Simulation summary

ErLuCl6 (C2), (001) surface
functional: r2SCAN+rVV10
CO adsorption energy with the functional used in this calculation: -0.08 eV